Simulation summary

We ran DFT-r2SCAN on cubic perovskite AgNbO3 and found that its hole effective mass in the heaviest direction is 1.85 m_0, its separation ΔE between the top valence band and the next lower band at the hole band edge is 0.58 eV, its smallest vertical gap to the next band up among states near the conduction band edge is 0.85 eV, its smallest energy separation to the next band among states near the valence band maximum is 0.33 eV and its n-type Nv*K* is 8.2.
When the platinum gallium germanide PtGaGe (space group P4/nmm) is calculated with DFT-r2SCAN, the net spin moment is 0.0 Bohr magnetons per atom.
We ran DFT-r2SCAN on ordered Cs0.5Na0.5Se (space group R-3m) and found that its V/N is 36 Å³ per atom.
When SrSiP2 (space group I-42d) is calculated with DFT-r2SCAN, the formation energy per atom is -0.8 eV atom⁻¹.
When TaO2I (space group Cmcm) is calculated with r2SCAN+rVV10, the lowest optical phonon frequency is -27 cm-1 and the highest zone-centre vibrational frequency including the LO shift is 789 cm-1.
We ran r2SCAN+rVV10 on CdGeP2S6 (space group Pc) and found that its computed Eg (direct) is 1.95 eV.
When TiTe (space group P63/mmc) is calculated with DFT-r2SCAN, the ρ_calc is 6.29 g/cm3, the energy relative to the most stable decomposition products is 50 meV/atom, the cohesive energy of the solid is 4.24 eV atom⁻¹ and the total density of states (TDOS) at EF is 0.48 per eV per atom.
We ran r2SCAN+D4 on ScCO3(OH) (space group P-1) and found that its V/N is 13 Å³ per atom.
When intermetallic Rh2IrZnAl2 (space group P4/mmm) is calculated with DFT-r2SCAN, the V/N is 13 Å³ per atom.
When the lithium magnesium hydride Li2MgH4 (space group Fd-3m) is calculated with DFT-HSE06, the computed Eg (direct) is 5.01 eV and the ρ_calc is 1.06 g/cm3.
We ran r2SCAN, from the Fermi surface on ZrCl (space group P-3m1) and found that its average unscreened plasma frequency is 2.35 eV.
When intermetallic La2Cu (space group Cmcm) is calculated with DFT-r2SCAN, the maximum local magnetic moment is 0.16 μ_B, the magnetization is 0.05 T, the absolute value of the spin polarization at EF is 6 % and the magnetic energy difference ΔE = E_other − EFM (lowest-energy other order) is 100 meV per magnetic atom.